Simulation summary

A (112̄0)-oriented surface of LaTiNi₂Ge₂ [P3̄m1] (8.2-Å-thick slab) was studied in r2SCAN, where its surface energy per unit area equals 1.70 J m⁻². Within PBEsol, the (110) surface of FeCo5Al4 [P4/mmm] (6.0 Å film) is found to have a N(E) within ~0.2 eV of EF of 0.851 states/eV per atom, an electron spin polarization in an energy window around EF of -18.45 % and a max. atomic spin moment ms of 2.823 μB.